Calculated properties

compound & space group & system & method & density of states within about 0.4 eV of the Fermi level [states/eV per atom] \\
\hline
Hf2Ta6SiGe3 & C2 & - & r2SCAN+rVV10 & 0.524 \\
Y2TiHf3Ir6 & Immm & - & HSE06 hybrid DFT & 0.389 \\
Al3B5Sb5As3 & P3m1 & - & r2SCAN meta-GGA & 0.125 \\
Ti4SnS6Se4 & P3m1 & under an applied pressure of 0.5 GPa & DFT-LDA & 0.328 \\